First-principles data

We ran ωB97M-V/SMD//B3LYP-D4 on the fourth intermediate in the aqueous cleavage of the Ti-N bond of Ti(NH2)3-NHTi(NH2)3 (a cluster model of a nitrogen-rich nitride of Ti) by HO2⁻ (keeping its O-O bond) (3 further explicit waters, etchant at 1 mol/L, a path on which the metal first binds the new group; at this point: with the bond whole and a new group other than water on the metal) and found that its Ti(central)–N(leaving) Wiberg index is 0.43, its net atomic charge of the titanium centre from intrinsic atomic orbitals is 1.27 e and its IAO-derived partial atomic charge on the N being displaced is -0.93 e.